| crystal | symmetry | case | method | average volume per atom [Å^3/atom] |
|---|---|---|---|---|
| CdMn3Te4 | P-3m1 | collinear AFM, moments changing sign from one (10-10) plane to the next | PBE | 25 |